formula & symmetry & case & method & remark & result \\
\hline
(111) surface of TiN with a full NH overlayer where the next nitrogen layer would lie & - & surface N atom (bonded to H, and to C of the adsorbate; accepting 2 H bonds from N; 2.0 Å above the adsorbate-free surface's top heavy atom) beside reacted CO2 (turned into CHNO2 (with NH from the slab, on Ti)), adsorbed at an areal density of 1.08/nm² & r2SCAN on r2SCAN+rVV10 geometries & an idealized termination; other products may be lower; the hole is probably overscreened in this small cell & Bader atomic charge q(N) in the core-hole final state, hole charge counted -1.23 e \\
(101) surface of α-cristobalite SiO2 with a single-silanol density of 4.9 nm⁻² & - & N atom (in C2H7NOSb; bonded to 2 C and Sb; accepting an H bond from O) of the adsorbed product of the step O-Sb(NMe2)2* + H2O → O-Sb(NMe2)(OH)* + HNMe2 (earlier: Sb(NMe2)3 binds at O-H and loses NMe2 as HNMe2), adsorbed at an areal density of 0.61/nm² & r2SCAN on r2SCAN+rVV10 geometries & the product may have lower forms; less sure, as electrons probably drifted into a level that the hole pulls down & Bader atomic charge q(N) in the core-hole final state, hole charge counted -1.19 e; adsorbate's uptake of Bader electrons in response to core ionisation (overstates the charge transfer) 0.15 \\
h-BN & P63/mmc & C on N's site next to O on N's site, at the measured lattice, charge 0 & r2SCAN & - & N Bader charge (mean of 2 atoms, 3.3 Å from defect centre) -2.22 e; N Bader charge (mean of 2 atoms, 3.4 Å from defect centre) -2.22 e; atoms-in-molecules (AIM) charge of one nitrogen atom 3.7 Å from the defect's center -2.22 e; atoms-in-molecules (AIM) charge of one nitrogen atom 3.8 Å from the defect's center -2.22 e; atoms-in-molecules (AIM) charge of one boron atom 4.0 Å from the defect's center 2.22 e \\
Si0.5Ge0.5(100) slab with one Si-bound OH and one Ge-bound H per dimer, alternating between the two sides of the row & - & N atom (in C11H24N3Zr; bonded to H, 2 C and Zr) of reacted ZrCp(NMe2)3 (turned into C11H24N3Zr (with H from the slab, on O)), adsorbed at an areal density of 0.82/nm² & r2SCAN on r2SCAN+rVV10 geometries & one random arrangement of the alloy; other products may be lower & Bader charge on N in the ground state -1.22 e; Bader atomic charge q(N) in the core-hole final state, hole charge counted -1.21 e; adsorbate's uptake of Bader electrons in response to core ionisation (overstates the charge transfer) 0.10 \\
hydroxyl-covered monoclinic HfO2(-111) with OH densities of 2.3 nm⁻² (terminal) and 2.3 nm⁻² (bridging) & - & N atom (bonded to 2 C and Mo, and to Hf of the surface; one of 2 alike) of intact adsorbed Mo(NtBu)2(NMe2)2, adsorbed at an areal density of 0.57/nm² & r2SCAN on r2SCAN+rVV10 geometries & - & Bader charge on N in the ground state -1.25 e; Bader atomic charge q(N) in the core-hole final state, hole charge counted -1.19 e; adsorbate's uptake of Bader electrons in response to core ionisation (overstates the charge transfer) 0.19; spread of the N 1s initial-state shifts across like atoms (highest minus lowest) 0.15 eV \\
bare (10-10)-oriented β-Si3N4 surface & - & surface N atom (bonded to 3 Si; 2.0 Å below the adsorbate-free surface's top heavy atom; one of 2 alike) beside reacted SiCl4 (split into Cl2Si (on N) and 2 × Cl (on Si)), adsorbed at an areal density of 0.76/nm² & r2SCAN on r2SCAN+rVV10 geometries & other products may be lower & Bader charge on N in the ground state -2.30 e; Bader atomic charge q(N) in the core-hole final state, hole charge counted -1.73 e; spread of the N 1s initial-state shifts across like atoms (highest minus lowest) 0.23 eV \\
AlN(0001), with NH2 on three in four of the top Al atoms and NH3 on the rest & - & surface N atom (bonded to 2 H and Al, and to Al of the adsorbate; accepting an H bond from N, donating 2 H bonds to N; 0.1 Å above the adsorbate-free surface's top heavy atom) beside intact adsorbed AlEt3, coverage 1.00 per nm² & r2SCAN on r2SCAN+rVV10 geometries & the slab has an unscreened polarization field & Bader charge on N in the ground state -1.76 e; Bader atomic charge q(N) in the core-hole final state, hole charge counted -1.52 e \\
excess nitrogen atom in a-Ta50C25N25 & - & single-cell result, most stable binding site, local environment Ta 2.00, 2.11, 2.24, 2.35, 2.37 Å & r2SCAN & a most stable site has a host atom moved to another place, and a lower one may have been missed; a learned potential made the glass & QTAIM charge on N -1.58 e; approximate partial molar volume of nitrogen (per atom) 2.7 Å3; largest shift in a host atom's position (one carbon atom) 3.27 Å \\